DFT results

[DFT (r2SCAN)] amorphous gallium zinc oxide with an atomic Ga:Zn ratio of 1:1, O atom (bonded to 1 Ga and 2 Zn; 3.10 Å from the defect) at an O vacancy (charge +2; the missing O was bonded to 1 Ga and 2 Zn; nearest metals Zn at 1.9 Å, Ga at 2.4 Å, Zn at 2.4 Å, Ga at 2.7 Å and Zn at 2.8 Å) (remark: such values missed their lab check; a learned potential made the glass; the sign means little, as η is near 1): ¹⁷O quadrupolar coupling constant C_Q = 3.26 MHz, ηQ = 0.94
[PBEsol ΔSCF on r²SCAN+rVV10 geometries] F-terminated amorphous Al2O3 (7.2 F nm⁻²), O atom (bonded to C) of intact adsorbed CO2, coverage 0.90 per nm² (remark: its lab check passed, but had no case like this; one small patch, and a learned potential made the glass; the surface is metastable, as it has a lower form; less sure, as electrons probably drifted into a level that the hole pulls down): O 1s core ionization energy (relative to the vacuum level of the surface with no adsorbate, calibrated using one experimental peak) = 542.24 eV, O 1s binding energy shift relative to the substrate peak = 4.50 eV
[r²SCAN ΔSCF on r²SCAN+rVV10 geometries] clean (-111) face of HfO2 in the monoclinic phase, Cl atom (in Cl2Si; bonded to Si, and to Hf of the surface) of the adsorbed product of the step SiCl3* → SiCl2* + Cl* (earlier: Si2Cl6 dissociates at its bond to SiCl3; SiCl3 = trichlorosilyl), coverage 0.76 per nm² (remark: its lab check passed, but had no case like this; the product may have lower forms): Cl 2p3/2 core ionization energy (relative to the vacuum level of the surface with no adsorbate, calibrated using one experimental peak) = 205.46 eV
[HSE06-D3(BJ)//r²SCAN+rVV10] sixfold-coordinated site on ScF3(100), ligand transfer F* + SiCl2(CH3)2 → Cl* + SiFCl(CH3)2, which hands Cl to a top Sc atom (originally bonded to 6 F), 1.62 nm² cell (remark: not checked against measurements): most strongly bound state energy found, relative to the isolated reactants = -1.57 eV
[r²SCAN+rVV10 on rescaled rev-vdW-DF2 geometries] one Sn_Si substitutional defect at 0.3 Å depth under the C49-TiSi2(021) surface with Si termination, axes a < c < b (remark: the same calculation in rev-vdW-DF2 missed its lab check on pure metals; the real surface would probably be partly covered by its own adatoms): energy to substitute tin for silicon, with solid α-tin and solid silicon as reservoirs = -0.44 eV, segregation energy E_seg with respect to the same type of site at a depth of 5.1 Å (negative if this site is favoured) = -1.72 eV
[HSE06 on r²SCAN geometries] amorphous GeSe with one added Mo atom, charge +4, Fermi level at mid-gap, mean over cells' lowest sites (remark: not checked against measurements; a learned potential made the glass; charge or spin leaves the guest in some cells): solution energy referenced to the isolated Mo atom = -3.53 eV
[DD-r²SCAN] hexagonal La2O3, La-site Bi, net spin 0 μB at charge +2 and 1 μB at charge +1 (remark: one charge is never the lowest (negative U); one vibration describes it poorly; the host also self-traps holes; such barriers missed their lab check, and real ones can be far lower): classical barrier for hole capture at charge state +1 (configuration-coordinate diagram) = 0.06 eV, Marcus barrier for hole capture in charge state +1 = 0.03 eV
[ωB97M-V/SMD//B3LYP-D4] intermediate in the aqueous oxidation of the Si-Si bond of SiH3-SiH3 (a cluster model of silicon) by HO2⁻, 4 further explicit waters, etchant at 1 mol/L, multistep oxidation; at this point: adduct: Si-Si Wiberg bond order (bond to the leaving group) = 0.97, IAO net charge q(Si) of the central atom = 0.52 e, IAO partial charge of the leaving silicon atom = 0.33 e, Si-O WBO (newly formed bond) = 0.31
[hybrid DFT (HSE06)] a regular O atom near the interface of Al2O3 on cation-terminated In0.5Ga0.5As(001), 1.5 Å into the amorphous Al2O3 from interface 2, the lower cation-terminated (001) face of In0.5Ga0.5As against Al2O3, total charge +1, reaction: H in a bond of the channel → H on the interface's O (remark: one path at one site in one model; the bonds that change differ from those named; not checked against measurements): ETS − EIS = 0.96 eV
[LC-ωPBE-D3(BJ)/SMD//B3LYP-D4] aqueous Si-Ge scission with OH⁻ as the etching species (Si(OH)F2-GeH3 cluster for SiGe), 3 further explicit waters, etchant at 1 mol/L, associative path (remark: this method missed its lab check): Gibbs free energy change from the separated reactants to the product complex at 25 °C = -138.8 kJ/mol
[DFT (LDA)] anatase TiO2 co-doped with 1 Lu and 1 Ta on Ti sites per 16 formula units, lowest arrangement found, stress-free, space group Pm, the ideal anatase cell's axes a ≤ b (remark: the same calculation in PBEsol on the r2SCAN+rVV10 structure missed its lab check): ε∞ along a = 6.57, ε∞ along b = 6.53, electronic (ion-clamped) permittivity along c = 5.93
[ωB97M-V/SMD//B3LYP-D4] aqueous oxidation of the Si-B bond of SiH2(OH)-BH3⁻ (a cluster model of boron-doped silicon) by H2SO5, 3 further explicit waters, etchant at 1 mol/L, its parts already together, multistep oxidation (remark: this method missed its lab check): Gibbs energy change ΔG for forming the prereaction complex from the separated reactants at 25 °C = 8.1 kJ/mol, TS1 Gibbs energy minus the sum of the isolated reactant Gibbs energies (H transfer, T = 25 °C) = 68.5 kJ/mol, G(INT1) − G(separated reactants) at 25 °C with the bond intact = -16.5 kJ/mol, free energy of the Si–O bond-forming/H-transfer transition state TS2 at 25 °C relative to the reactants at infinite separation = -1.1 kJ/mol, Gibbs free energy change from the separated reactants to the second intermediate, an adduct, at 25 °C = -5.2 kJ/mol, free energy of adduct intermediate IM3 with respect to the isolated reactants at 25 °C = -4.0 kJ/mol
[optB88-vdW//rev-vdW-DF2] reaction SiH2I2* → SiHI2* + H* on Si-terminated PtSi(011) (axes b < a < c) precovered with 10.1 F per nm², 1.58 nm² cell (remark: the same calculation in rev-vdW-DF2 missed its lab check on clean surfaces' barriers; the layer has a lower arrangement that the search missed; the surface itself rearranges; counts from the reactant's rearranged layer; the top may be too high, as its layer is in a higher form than the reactant's; may include a further rebuilding of the surface; any barrier to entering the layer is left out): saddle-point energy with respect to the gaseous reactant = -0.24 eV
[HSE06 ΔSCF on r²SCAN geometries] amorphous Ga-Zn oxide (Ga:Zn = 2:1), Ga atom (neighbours O at 1.85, 1.86 and 1.91 Å; H at 1.54 Å; nearest metal Zn at 3.04 Å; 1.54 Å from the defect) at interstitial H (charge -1; as H on metal; nearest metals Ga at 1.5 Å, Zn at 2.2 Å, Ga at 2.7 Å, Ga at 3.2 Å and Zn at 3.7 Å) (remark: not checked against measurements; a learned potential made the glass; usually not the lowest form at this charge; without the cell's charged background, about 0.2 eV higher per unit of positive charge): EB(Ga 2p) − ⟨EB(Ga 2p, defect-free film)⟩ = 0.22 eV
[DFT (r2SCAN)] amorphous In-Ga oxide (In:Ga = 3:1), O atom (bonded to 3 In; 2.81 Å from the defect) at interstitial H (charge -1; as H on metal; nearest metals In at 1.8 Å, In at 2.1 Å, In at 2.8 Å, In at 2.9 Å and In at 3.5 Å) (remark: such values missed their lab check; a learned potential made the glass; usually not the lowest form at this charge): ¹⁷O quadrupolar coupling constant C_Q = 5.60 MHz, ηQ = 0.42
[hybrid DFT (HSE06)] β-Ga2O3, O-site N adjacent to Ga-site Sn, charge +1, spin 1/2, on the Ga site with 6 O at a mean 2.00 Å and the O site with 3 Ga at a mean 1.87 Å, about Cs symmetry, nucleus: O with 3 Ga at 1.85 to 1.98 Å, 2.66 Å from the atom with the most spin: net p-electron spin within the atom's projector augmented-wave sphere = 0.051 electrons